Calculated properties

compound & symmetry & case & method & remark & quadrupole coupling eQVzz/h of ²⁷Al [MHz] & net spin on the atom (in its Voronoi cell) [electrons] \\
\hline
sapphire (Al$_2$O$_3$) & - & vacancy on the oxygen sublattice next to aluminum-site carbon, charge 0, spin 1/2, about C1 symmetry, nucleus: Al with 6 O at 1.82 to 2.01 Å, 2.9 Å from the atom with the most spin & PBEsol on HSE06 geometries & this charge is never the stable one & 2.94 & 0.007 \\
wurtzite AlN & P63mc & As on Al's site, charge -3, spin 1/2, about C1 symmetry, nucleus: Al with 4 N at 1.84 to 1.92 Å, 2.73 Å from the atom with the most spin & DD-PBE0 on HSE06 geometries & this charge is never the stable one & -5.76 & 0.025 \\